Simulation summary

Q: What does r2SCAN on HSE06 geometries give for vanadium at the Si position neighboring a missing C atom in 4H-SiC (4H polytype, charge +2, spin 1/2, on the hexagonal site of C and the quasi-cubic site of Si, about Cs symmetry, nucleus: V with 3 C at 1.93 to 2.06 Å, part of the defect and with the most spin) (remark: not checked against measurements)?
A: The vanadium-51 quadrupolar coupling CQ is 3.95 MHz.